1. InGaZnO4 in the amorphous phase, O atom (bonded to 1 In, 1 Ga and 1 Zn; 2.85 Å from the defect) at an O vacancy holding one H (charge +1; as H on metal; the missing O was bonded to 3 In and 1 Ga; nearest metals In at 2.1 Å, In at 2.2 Å, Ga at 2.3 Å, In at 2.3 Å and Ga at 3.3 Å): r²SCAN (remark: such values missed their lab check; a learned potential made the glass) ¹⁷O quadrupole coupling constant (C_Q) 5.78 MHz, ηQ 0.29